Q: What does r²SCAN give for K$_2$IrO$_4$(001) [C2/m] (slab thickness = 5.8 Å)?
A: The total magnetic moment per atom is 0.14 μ_B/atom.

Task: estimate the r2SCAN+rVV10 result for Nb4Co3 [P6/mmm].
Answer: cell volume per atom 14.3 Å^3/atom

Task: estimate the GGA-PBEsol result for the (001) surface of CaIrGaAl [C2/m] (7.1 Å film).
Answer: surface energy 1.16 J m-2

Task: estimate the r²SCAN result for NaRuPb$_2$O$_6$(001) [P2$_1$/c] (slab thickness = 12.1 Å).
Answer: total magnetic moment per atom 0.13 μ_B/atom

Task: estimate the PET-OMat-S (machine-learned potential) result for Cd at the Cu position ($\mathrm{Cd_{Cu}}$) in RbCuTe$_3$ [C2/c] (1/6 substitution) (remark: doubtful: it relaxed to a cell whose proportions differ from the given one's by over 8%).
Answer: substitutional energy -0.37 eV

Q: What does r2SCAN+rVV10 give for neutral antisite As on the B sublattice ($\mathrm{As_{B}}$) (site 1 of 2) in In$_2$B$_2$PAs$_3$ [Cm] (32-atom host supercell, chemical potentials taken from the elemental phases)?
A: The defect formation enthalpy ΔH$_f$ is 0.43 eV.

Q: What does PET-MAD-S 1.6 (machine-learned potential) give for a neutral C-site vacancy ($\mathrm{V_{C}}$) (next to 6 Hf) in ordered Hf$_{1.5}$Ti$_{0.5}$CN [C2/m] (48-atom host supercell, chemical potentials taken from the elemental phases)?
A: The defect formation enthalpy ΔH$_f$ is 1.48 eV.

Q: What does HSE12s give for the (10-10) surface of MgScGa [P63/mmc] (16.4 Å film)?
A: The workfunction is 3.88 eV.

Task: estimate the r²SCAN result for Hf2ZnIn [P4/mmm].
Answer: ΔE$_f$ -0.21 eV/atom

Task: estimate the PET-OMAD-S+D3(BJ) (machine-learned potential) result for Zr$_3$PTe$_{14}$ [P1] (two dopants in close proximity) (remark: doubtful: the cells may differ in a second way, such as a distortion that only some of them made, so their differences needn't come from the stated change).
Answer: E$_{int}$ of the pair (< 0 for attraction) -0.463 eV

Task: estimate the r²SCAN result for Fr2PoCl4Br2 [I4/mmm].
Answer: cell volume per atom 36.3 Å^3/atom

Q: What does vdW-DF-C09 give for Mg$_2$TiAu$_3$ [P4/mmm] (remark: doubtful: it includes the strain energy of another functional's geometry)?
A: The ΔE$_f$ is -0.54 eV/atom.

Task: estimate the GGA-PBEsol result for a neutral H interstitial in HgFeC4N4S4 [I-4] (28-atom cell).
Answer: largest atomic shift in the host crystal 0.610 angstrom

Task: estimate the r²SCAN result for ordered In$_{0.875}$Ga$_{0.125}$P$_{0.25}$As$_{0.75}$ [Pmm2].
Answer: lattice parameter a 4.244 angstrom, unit-cell parameter b 8.492 angstrom and c lattice constant 12.01 angstrom

Q: What does HSE give for Al at the Sc position ($\mathrm{Al_{Sc}}$) (6-fold site) in Sc$_7$Cl$_{12}$ [R-3] (1/14 substitution)?
A: The density of states N(E) averaged over approximately E$_F$ ± 0.4 eV is 0.411 states/eV per atom.

Task: estimate the optPBE-vdW result for Bi at the Ru position ($\mathrm{Bi_{Ru}}$) (site 1 of 2) in 9R-barium ruthenium trioxide (1/6 substitution).
Answer: density of states N(E) averaged over approximately E$_F$ ± 0.4 eV 0.577 states/eV per atom

Task: estimate the SevenNet-l3i5+D3(BJ) (machine-learned potential) result for LaBiO2IBr [Imm2].
Answer: incompressibility 32 GPa

Task: estimate the rev-vdW-DF2 result for TiSn$_2$TaS$_8$ [P2/m].
Answer: cell volume per atom 21.5 Å^3/atom

Task: estimate the GGA-PBEsol result for a neutral Rh-site vacancy ($\mathrm{V_{Rh}}$) (site 2 of 3) in Rh$_5$NiIn$_6$ [P2/m] (simulation box of 24 atoms).
Answer: density of states N(E) averaged over approximately E$_F$ ± 0.4 eV 0.461 states/eV per atom

Q: What does HSE give for Zr$_4$InGeN$_2$(11-20) [P-6m2] (slab thickness = 4.9 Å) (remark: doubtful: it includes the strain energy of another functional's geometry)?
A: The surface energy is 1.71 J m-2.

Q: What does HSEsol give for a neutral Mg vacancy in Na2MgC2O6 [R-3] (44-atom cell)?
A: The computed maximum gap around the Fermi energy is 5.904 eV, the computed E$_{LUMO}$ − E$_{HOMO}$ is 0.066 eV, the total spin moment per cell is 2 μ_B and the largest atomic spin magnetic moment is 0.144 μ_B.

Task: estimate the r2SCAN+rVV10 result for neutral antisite Ta on the Ru sublattice ($\mathrm{Ta_{Ru}}$) in TaRu$_3$B [Pm-3m] (simulation box of 35 atoms).
Answer: density of states N(E) averaged over approximately E$_F$ ± 0.4 eV 0.393 states/eV per atom

Q: What does HSE give for the (0001) surface of Cu4Al [P-3m1] (20.3 Å film)?
A: The computed E$_g$ is 0.00 eV.

Q: What does HISS give for HfGeSi$_2$O$_8$(010) [Cmm2] (slab thickness = 9.5 Å)?
A: The VBM depth below vacuum is 8.72 eV.

Q: What does HSE give for the (110) surface of BaHg2 [Imma] (4.3 Å film) (remark: doubtful: it includes the strain energy of another functional's geometry)?
A: The surface energy is 0.46 J m-2.

Task: estimate the r²SCAN result for Cr$_2$SbTe$_6$ [P-31m] (remark: not the ground state).
Answer: density of states N(E) averaged over approximately E$_F$ ± 0.2 eV 0.524 states/eV per atom, spin polarization near E$_F$ -2.46 %, isotropic shear modulus μ (Hill approximation) 12.05 GPa, Young's modulus (Voigt–Reuss–Hill average) 32.33 GPa, elastic modulus C$_{11}$ 74.39 GPa and elastic modulus C$_{12}$ 27.05 GPa

Q: What does rev-vdW-DF2 give for the (100) surface of WRh8 [I4/mmm] (8.1 Å film) (remark: doubtful: it includes the strain energy of another functional's geometry)?
A: The surface energy is 2.87 J m-2.

Q: What does HSE give for TiTaMo$_2$(001) [Cmcm] (slab thickness = 6.7 Å)?
A: The density of states N(E) averaged over approximately E$_F$ ± 0.2 eV is 0.704 states/eV per atom.

Q: What does vdW-DF-cx give for a neutral interstitial Cu atom ($\mathrm{Cu_{i}}$) in Ba$_2$TiSnO$_6$ [Fm-3m] (30-atom host supercell, chemical potentials taken from the elemental phases) (remark: doubtful: it includes the strain energy of another functional's geometry)?
A: The defect formation enthalpy ΔH$_f$ is 5.93 eV.

Task: estimate the GGA-PBEsol result for Ir at the In position ($\mathrm{Ir_{In}}$) in CuAl2-type AgIn$_2$ (1/16 substitution).
Answer: density of states N(E) averaged over approximately E$_F$ ± 0.4 eV 0.386 states/eV per atom

Task: estimate the rMS-RPBEl result for Zr3TaSi2 [Fmm2].
Answer: computed E$_g$ 0.00 eV

Q: What does GGA-PBEsol give for a neutral W-site vacancy ($\mathrm{V_{W}}$) in W$_3$Mo$_3$RuIr [R3] (simulation box of 32 atoms)?
A: The density of states N(E) averaged over approximately E$_F$ ± 0.4 eV is 0.958 states/eV per atom.